Q: What does WC give for Mg6Te5Se (space group C2/m) (-3.6% uniaxial strain parallel to [010]) (remark: doubtful: the gap is so narrow that the bands may be inverted)?
A: The average electron effective mass is 0.21 m₀.

Q: What does r2SCAN meta-GGA give for Tl2NbO3F (space group I4mm) (-1% uniaxial strain parallel to [100])?
A: The E(ε) − E(0) is 0.865 meV per atom and the uniaxial stress (+ tensile, − compressive) is -1.498 GPa.

Task: estimate the HSE06 hybrid DFT result for Ag4Zn2SnSiO8 (space group P1) (-1.6% biaxial strain in the (100) plane).
Answer: maximum first-shell Sn–neighbour separation r_max 1.951 angstrom and strain along the (100) plane normal 1.885 %

Task: estimate the r²SCAN-L result for HfTiAsSb (space group P3m1) (P3m1 ordering, 25% unlike pairs).
Answer: N(E) within ~0.4 eV of E_F 0.622 states/eV per atom

Q: What does r2SCAN meta-GGA give for As2InSe4Cl (space group C2/m)?
A: The lowest ω_opt(Γ) (< 0 if imaginary) is -38.19 cm^-1.

Task: estimate the HSE06+BSE result for Yb2FeH6 (space group Fm-3m).
Answer: lowest direct exciton binding energy 1.573 eV

Task: estimate the PBEsol+U+SOC result for NaCrTe2 (space group P-3m1).
Answer: maximum atom-resolved spin moment 3.590 Bohr magnetons and maximum magnitude of the site-projected orbital moment 0.037 Bohr magnetons

Q: What does SevenNet-0+D3(BJ) (machine-learned potential) give for Ga4BAs2Sb3 (space group Imm2)?
A: The E_f is -0.02 eV per atom.

Task: estimate the r2SCAN meta-GGA result for K2PbBr4 (space group C2/m).
Answer: mean atomic volume 36.1 Å^3/atom

Q: What does r2SCAN meta-GGA give for MgZn3S2Se2 (space group Pmm2)?
A: The isotropic shear modulus μ (Hill approximation) is 27.95 GPa, the VRH Young's modulus is 73.57 GPa, the VRH Poisson's ratio is 0.316, the v_L (polycrystal) is 4.979 km/s and the transverse wave speed c_T in a polycrystalline solid is 2.582 km/s.

Task: estimate the PET-OMat-S (machine-learned potential) result for Li2CaGeSe4 (space group I-42m).
Answer: mean atomic volume 23.5 Å^3/atom

Task: estimate the HSE06+D3(BJ) result for Sc2GeCl2 (space group R-3m) (at the lattice parameters of Y2GeCl2).
Answer: theoretical band gap E_g 0.91 eV

Q: What does r²SCAN+SOC give for YPd5Al4 (space group P4/mmm) (+0.75% uniaxial strain parallel to [100])?
A: The theoretical band gap E_g is 0.00 eV.

Q: What does r2SCAN meta-GGA give for V2Pd3Zn (space group P4/mmm)?
A: The calculated density is 9.652 g/cm3, the avg. NN distance r_NN is 2.686 angstrom, the a-axis lattice constant is 2.722 angstrom, the unit-cell parameter c is 11.30 angstrom and the average nearest-neighbor distance at the 12-coordinate Pd site is 2.702 angstrom.

Task: estimate the r2SCAN meta-GGA result for ordered ScTe0.5Se0.5 (space group P1).
Answer: mean atomic volume 23.1 Å^3/atom

Q: What does DFT (PBEsol) give for ilmenite-type MgTiO3 (-3% uniaxial strain parallel to [0001])?
A: The E(ε) − E(0) is 6.871 meV per atom and the uniaxial stress (+ tensile, − compressive) is -7.078 GPa.